First-principles data

TaSi3C4 (space group Amm2) was studied in SevenNet-0 (machine-learned potential), where its energy of formation equals -0.16 eV/atom.
Within r²SCAN, Ti5Co3 (space group P4/mmm) is found to have a volume of 14.2 Å³/atom.